{"compound": "ordered Mg0.5Cd0.5SnPAs", "space_group": "P1", "system": "under uniaxial strain of -1.5% in the [100] direction", "method": "DFT-r2SCAN", "V/N [Å³ per atom]": 26.5}